Crystal, Symmetry, Method, Remark, Result
Nb2MnB2, P4/mbm, r²SCAN, -, largest local moment 2.33 Bohr magnetons; net magnetization 0.00 T; abs(P(EF)) 0.00 %; FM stabilisation energy against the most favourable competing order -14 meV per magnetic atom
Ti4ZnN2, No. 194, r²SCAN, the magnetic order is undecided, largest local moment 0.22 Bohr magnetons; net magnetization 0.09 T; abs(P(EF)) 7 %; FM stabilisation energy against the most favourable competing order 2 meV per magnetic atom
Na4Fe(P3O9)2·2H2O, No. 2, r2SCAN+U, the magnetic order is undecided, largest local moment 3.50 Bohr magnetons; net magnetization 0.11 T; FM stabilisation energy against the most favourable competing order 0.0 meV per magnetic atom
Mg6GaO8, No. 225, r²SCAN, -, largest local moment 0.16 Bohr magnetons; net magnetization 0.08 T; abs(P(EF)) 100 %
Ti2NbPd, Fm-3m, r²SCAN, the magnetic order is undecided, largest local moment 0.11 Bohr magnetons; net magnetization 0.03 T; abs(P(EF)) 15 %; FM stabilisation energy against the most favourable competing order 1 meV per magnetic atom
Sc5ZrCo4, No. 123, r²SCAN, -, largest local moment 1.42 Bohr magnetons; net magnetization 0.20 T; abs(P(EF)) 63 %; FM stabilisation energy against the most favourable competing order 34 meV per magnetic atom
HfV3O9, No. 9, r2SCAN+U, -, largest local moment 0.68 Bohr magnetons; net magnetization 0.00 T; FM stabilisation energy against the most favourable competing order -1 meV per magnetic atom
GdPd2O4, No. 88, r²SCAN, the magnetic order is undecided, largest local moment 6.88 Bohr magnetons; net magnetization 0.00 T; abs(P(EF)) 0.00 %; FM stabilisation energy against the most favourable competing order -1 meV per magnetic atom
Ag4Mn3O8, R32, r²SCAN, -, largest local moment 2.51 Bohr magnetons; net magnetization 0.60 T; FM stabilisation energy against the most favourable competing order 2 meV per magnetic atom
Mo3Cr2MnB4, Pm, r²SCAN, -, largest local moment 2.75 Bohr magnetons; net magnetization 0.00 T; abs(P(EF)) 0.00 %; FM stabilisation energy against the most favourable competing order -31 meV per magnetic atom
KNa2BaFeTi3Si4O18, No. 1, r2SCAN+U, -, largest local moment 3.91 Bohr magnetons; net magnetization 0.00 T; FM stabilisation energy against the most favourable competing order -2 meV per magnetic atom
CuAs2O6, C2/c, r2SCAN+U, -, largest local moment 0.77 Bohr magnetons; net magnetization 0.00 T; FM stabilisation energy against the most favourable competing order -2.7 meV per magnetic atom
Ti3V, No. 63, r²SCAN, -, largest local moment 2.16 Bohr magnetons; net magnetization 0.00 T; abs(P(EF)) 0.00 %
YCrO4, No. 141, r2SCAN+U, -, largest local moment 0.80 Bohr magnetons; net magnetization 0.15 T; FM stabilisation energy against the most favourable competing order 5 meV per magnetic atom
NaCrO(AsO4), C2/c, r2SCAN+U, the magnetic order is undecided, largest local moment 1.79 Bohr magnetons; net magnetization 0.26 T; abs(P(EF)) 100 %; FM stabilisation energy against the most favourable competing order 0.0 meV per magnetic atom
NaNi(SO4)F, No. 15, r2SCAN+U, -, largest local moment 1.72 Bohr magnetons; net magnetization 0.00 T; FM stabilisation energy against the most favourable competing order -10 meV per magnetic atom